Calculated properties

We ran vdW-DF-cx on PdSBr (C2/m) and found that its formation energy from the elements is -0.51 eV/atom. When Pd4CuAu (C2/m) is calculated with PBEsol+DMFT, the largest lasting magnetic moment of any d shell in the paramagnetic regime is 0.090 μ_B, the largest instantaneous d-shell magnetic moment is 0.666 μ_B and the quasi-particle mass in units of the bare band mass is 1.129. We ran MACE-MPA-0 (machine-learned potential) on CuW₄Nb₂Ta (R-3m) and found that its Voigt–Reuss–Hill shear modulus is 69.91 GPa, its aggregate Young's modulus Y (VRH) is 192.3 GPa, its single-crystal elastic constant C11 is 356.0 GPa, its single-crystal elastic constant C12 is 213.5 GPa, its single-crystal elastic constant C13 is 197.6 GPa and its single-crystal elastic constant C33 is 384.3 GPa. We ran r2SCAN+rVV10 on Mg3Pd3P4 (P-43m) (on the lattice of Mg3Cu3P4) (remark: doubtful) and found that its DOS near EF (about ±0.2 eV) is 0.430 states/eV per atom. We ran BLYP+D3 on NaLiZnS2 (P3m1) (+1.5% biaxial strain in the (0001) plane) and found that its directional harmonic mean hole mass ⟨1/mh*⟩⁻¹ is 0.779 m₀, its E_strain is 2.943 meV per atom and its mean in-plane stress σ∥ (positive = tensile) is 1.556 GPa. When C7H8Cl2O4 (C2) (at 4 GPa) is calculated with rVV10, the calculated band gap Eg is 3.37 eV. We ran hybrid DFT (HSE06) on Mg₂As₂O₇ (C2/m) (on the lattice of Mg2Ta2O7) (remark: doubtful) and found that its directional harmonic mean hole mass ⟨1/mh*⟩⁻¹ is 1.838 m₀. We ran MACE-MPA-0 (machine-learned potential) on perovskite AlTi₃N (+2.4% uniaxial strain along [001]) and found that its V/N is 14.2 Å³ per atom. When FeSc₄ (I4/m) (-1.5% uniaxial strain along [001]) is calculated with DFT (r2SCAN), the DOS near EF (about ±0.2 eV) is 0.803 states/eV per atom, the E_strain is 1.782 meV per atom and the σ (uniaxial, tension positive) is -2.020 GPa. We ran DFT (r2SCAN) on Cs3Rb2CuBiSb (R3m) and found that its average electron effective mass is 0.20 m₀. We ran MACE-MPA-0 (machine-learned potential) on Sc₃MgSe (Cmmm) and found that its frequency of the lowest Γ-point optical mode (negative values denote imaginary frequencies) is -52.35 cm-1. When Nb₂CoO₆ (C2/m) is calculated with DFT (r2SCAN), the largest single-site spin moment (m_max) is 2.604 μ_B. When Sn3Cd3SSe5 (P3m1) is calculated with PET-OMat-S (machine-learned potential), the formation energy from the elements is -0.42 eV/atom. When TeSe (P6₃mc) is calculated with RPA@r2SCAN (remark: doubtful: it includes the strain energy of another functional's geometry), the relative energy vs. the P1 polymorph is 458.7 meV per atom. We ran PET-OMAD-S+D3(BJ) (machine-learned potential) on SnGe₃O₈ (C2/m) and found that its V/N is 9.9 Å³ per atom. When Sc3BiTe5Se (P21/m) is calculated with DFT (PBEsol), the V/N is 28.7 Å³ per atom. We ran DFT (r2SCAN) on GaBN₂ (P-4m2) (+2% uniaxial strain along [110]) and found that its calculated minimum direct band gap is 3.852 eV. When Pd₆Zn₂B (Fm-3m) is calculated with DFT (PBEsol) (remark: without LO-TO splitting), the highest optical phonon frequency at Γ is 623 cm-1. We ran hybrid DFT (HSE06) on Sc₄C₃ (I-43d) (-2.4% biaxial strain in the (110) plane) and found that its calculated band gap Eg is 0.89 eV. We ran MACE-MPA-0 (machine-learned potential) on CoBaS₂O₈ (R-3) and found that its frequency of the lowest Γ-point optical mode (negative values denote imaginary frequencies) is 76.88 cm-1. We ran SevenNet-l3i5 (machine-learned potential) on InGaCu₂O₄ (P-3m1) and found that its formation energy from the elements is -1.20 eV/atom. When Ti3NbAl8 (Cm) is calculated with vdW-DF2 (remark: doubtful: it includes the strain energy of another functional's geometry), the formation energy from the elements is -0.39 eV/atom. When AlMnNb (P6₃/mmc) (spins ferromagnetic) is calculated with HISS, the calculated band gap Eg is 0.00 eV. We ran hybrid DFT (HSE06) on Gd₂B₃C₂ (Cmmm) (+1.5% uniaxial strain along [001]) and found that its magnetic moment is 2.06 μB per atom.